DFT results

GaAs-based alloy (GaP fraction: 40%, dopant: Be, doping level: 10^19.05/cm³, growth temp.: 850 °C, anion share: 0.7)
functional: HSE (33% exact exchange) defect energies in mass action
remark: in holes, at the solubility limit
log10 of the maximum achievable doping in cm⁻³: 19.32

4H polytype of SiC containing 10^19.3 Al dopant atoms/cm³ after growth at 1900 °C with anion share 1
functional: our DFT code (r2SCAN)
remark: in holes, at the solubility limit
log10 of the maximum achievable doping in cm⁻³: 20.37

WSe2 (dopant: Nb, doping density: 10^20/cm³, growth: 1100 °C at anion share 0.9)
functional: our DFT code (r2SCAN)
remark: in holes, at the solubility limit
log10 of the maximum achievable doping in cm⁻³: 20.80

beryllium-doped GaSb containing 40 mol% AlSb, with a dopant concentration of 10^17.3 cm⁻³, after growth in 10^−3 bar of hydrogen at 400 °C and anion share 0.65 followed by annealing at 350 °C
functional: VASP (PBEsol with hybrid band edges)
remark: in holes, at the solubility limit
log10 of the maximum achievable doping in cm⁻³: 18.73

as-grown Si:B (B concentration 10^18 cm⁻³, growth at 1100 °C)
functional: VASP (PBEsol)
remark: in holes, at the solubility limit
log10 of the maximum achievable doping in cm⁻³: 20.08

WS2, doped with 10^20.45 cm⁻³ Nb, grown at 1100 °C with anion share 0.8
functional: VASP (PBEsol with hybrid band edges)
remark: in holes, at the solubility limit
log10 of the maximum achievable doping in cm⁻³: 20.50

CuGaSe2, doped with 10^19 cm⁻³ Mg, grown at 850 °C with anion share 1 and copper share 1
functional: VASP (PBEsol with hybrid band edges)
remark: in holes, at the solubility limit
log10 of the maximum achievable doping in cm⁻³: 18.09

GaSb (dopant: Be, doping density: 10^18.4/cm³, growth: 450 °C at anion share 0.55)
functional: HSE (33% exact exchange) defect energies in mass action
remark: in holes, at the solubility limit
log10 of the maximum achievable doping in cm⁻³: 19.46

CdTe (dopant: Ag, doping density: 10^17.4/cm³, growth: 300 °C at anion share 0.8)
functional: our DFT code (r2SCAN)
remark: in holes, at the solubility limit
log10 of the maximum achievable doping in cm⁻³: 18.48

CuInSe2, doped with 10^18 cm⁻³ Zn, grown at 600 °C with anion share 1 and copper share 0.8
functional: VASP (PBEsol)
remark: in holes, at the solubility limit
log10 of the maximum achievable doping in cm⁻³: 20.89

diamond (C), doped with 10^17.5 cm⁻³ B, grown at 800 °C with 10^−1 bar of hydrogen, annealed at 600 °C
functional: our DFT code (r2SCAN)
remark: hydrogen from H2 or its compound with the anion, whichever gives it the lower chemical potential; in holes, at the solubility limit
log10 of the maximum achievable doping in cm⁻³: 17.08

GaSb-based alloy (AlSb fraction: 10%, dopant: Zn, doping level: 10^18.5/cm³, growth temp.: 525 °C, anion share: 1)
functional: VASP (PBEsol with hybrid band edges)
remark: in holes, at the solubility limit
log10 of the maximum achievable doping in cm⁻³: 20.29

zinc-doped GaAs with a dopant concentration of 10^20.44 cm⁻³, annealed at 550 °C after growth at 1000 °C, an anion share of 0.55 and a hydrogen partial pressure of 10^−1 bar
functional: our DFT code (r2SCAN)
remark: in holes, at the solubility limit
log10 of the maximum achievable doping in cm⁻³: 20.77

GaAs-based alloy (AlAs fraction: 40%, dopant: Be, doping level: 10^17.6/cm³, growth temp.: 900 °C, anion share: 0.7)
functional: VASP (PBEsol with hybrid band edges)
remark: in holes, at the solubility limit
log10 of the maximum achievable doping in cm⁻³: 19.64

Cu2O (dopant: N, doping density: 10^15.1/cm³, growth: 700 °C at anion share 1)
functional: our DFT code (r2SCAN)
remark: in holes, at the solubility limit
log10 of the maximum achievable doping in cm⁻³: 19.39

as-grown Ge:Ga (Ga concentration 10^20.29 cm⁻³, growth at 420 °C)
functional: VASP (PBEsol with hybrid band edges)
remark: in holes, at the solubility limit
log10 of the maximum achievable doping in cm⁻³: 20.15

zinc-doped GaAs with a dopant concentration of 10^18.2 cm⁻³, annealed at 475 °C after growth at 640 °C, an anion share of 0.4 and a hydrogen partial pressure of 10^−1 bar
functional: HSE (33% exact exchange) defect energies in mass action
remark: in holes, at the solubility limit
log10 of the maximum achievable doping in cm⁻³: 19.50

tantalum-doped MoSe2 containing 40 mol% MoS2, with a dopant concentration of 10^20.7 cm⁻³, after growth in 10^−4 bar of hydrogen at 1100 °C and anion share 0.3 followed by annealing at 675 °C
functional: our DFT code (r2SCAN)
remark: hydrogen from H2 or its compound with the anion, whichever gives it the lower chemical potential; in holes, at the solubility limit
log10 of the maximum achievable doping in cm⁻³: 20.95

SnSe (dopant: Na, doping density: 10^19.6/cm³, growth: 300 °C at anion share 1)
functional: our DFT code (r2SCAN)
remark: in holes, at the solubility limit
log10 of the maximum achievable doping in cm⁻³: 19.93

WS2 with 50% WSe2, doped with 10^18 cm⁻³ P and 10^19.1 cm⁻³ F, grown at 600 °C with anion share 0.7
functional: VASP (PBEsol with hybrid band edges)
remark: in holes, at the solubility limit
log10 of the maximum achievable doping in cm⁻³: 17.12

BAs (dopant: Be, doping density: 10^19.2/cm³, growth: 900 °C at anion share 0.5)
functional: VASP (PBEsol with hybrid band edges)
remark: in holes, at the solubility limit
log10 of the maximum achievable doping in cm⁻³: 19.22

magnesium-doped GaAs containing 50 mol% GaP, with a dopant concentration of 10^18.1 cm⁻³, after growth in 10^−2 bar of hydrogen at 1000 °C and anion share 0.8 followed by annealing at 500 °C
functional: our DFT code (r2SCAN)
remark: in holes, at the solubility limit
log10 of the maximum achievable doping in cm⁻³: 19.69

3C polytype of SiC containing 10^17.5 Al dopant atoms/cm³ after 1800 °C growth in a 10^−1 bar hydrogen ambient with anion share 0.5 followed by annealing at 1200 °C
functional: VASP (PBEsol with hybrid band edges)
remark: hydrogen from H2 or its compound with the anion, whichever gives it the lower chemical potential; in holes, at the solubility limit
log10 of the maximum achievable doping in cm⁻³: 19.62

SnS (dopant: Na, doping density: 10^18.6/cm³, growth: 360 °C at anion share 1)
functional: HSE (33% exact exchange) defect energies in mass action
remark: in holes, at the solubility limit
log10 of the maximum achievable doping in cm⁻³: 19.29

WS2-based alloy (MoS2 fraction: 20%, dopant: Nb, doping level: 10^20.6/cm³, growth temp.: 700 °C, anion share: 0.8)
functional: our DFT code (r2SCAN)
remark: in holes, at the solubility limit
log10 of the maximum achievable doping in cm⁻³: 20.60

GaSb (dopant: Zn, doping density: 10^19.4/cm³, growth: 500 °C at anion share 0.65)
functional: VASP (PBEsol with hybrid band edges)
remark: in holes, at the solubility limit
log10 of the maximum achievable doping in cm⁻³: 20.17

CdTe (dopant: As, doping density: 10^17.8/cm³, growth: 1000 °C at anion share 0.2)
functional: VASP (PBEsol)
remark: in holes, at the solubility limit
log10 of the maximum achievable doping in cm⁻³: 19.98

ZnTe (dopant: Sb, doping density: 10^17.75/cm³, growth: 1000 °C at anion share 0.2)
functional: HSE (33% exact exchange) defect energies in mass action
remark: in holes, at the solubility limit
log10 of the maximum achievable doping in cm⁻³: 18.08

GaP (dopant: Zn, doping density: 10^19.3/cm³, growth: 1000 °C at anion share 0.48)
functional: VASP (PBEsol with hybrid band edges)
remark: in holes, at the solubility limit
log10 of the maximum achievable doping in cm⁻³: 19.44

magnesium-doped GaAs containing 45 mol% AlAs, with a dopant concentration of 10^18.6 cm⁻³, after growth in 10^−1 bar of hydrogen at 700 °C and anion share 1 followed by annealing at 450 °C
functional: VASP (PBEsol)
remark: in holes, at the solubility limit
log10 of the maximum achievable doping in cm⁻³: 19.35

Be/N co-doped BP (Be: 10^19 cm⁻³, N: 10^18.5 cm⁻³, growth temperature: 975 °C, anion share: 0.5)
functional: our DFT code (r2SCAN)
remark: in holes, at the solubility limit
log10 of the maximum achievable doping in cm⁻³: 14.81

GaSe (dopant: Be, doping density: 10^16.55/cm³, growth: 550 °C at anion share 1)
functional: VASP (PBEsol with hybrid band edges)
remark: in holes, at the solubility limit
log10 of the maximum achievable doping in cm⁻³: 13.67